{"formula": "α-Si3N4", "sg": "P31c", "case": "Hf on Si's site, on the 6c site with 4 N neighbours at a mean 1.74 Å", "xc": "HSE06", "distance from the Hf atom to its nearest neighbour, N (charge -3) [Å]": 2.05, "displacement of the Hf atom from the lattice site (charge -3) [Å]": 0.33, "distance from the Hf atom to its nearest neighbour, N (charge -4) [Å]": 2.09, "displacement of the Hf atom from the lattice site (charge -4) [Å]": 0.55}